{"compound": "monoclinic KPb₂Br₅", "method": "r2SCAN+rVV10", "effective mass of holes at 11° to the c-axis [m0]": 1.2, "effective hole mass parallel to b [m0]": 2.7, "hole effective mass at 11° from the a* axis [m0]": 2.8}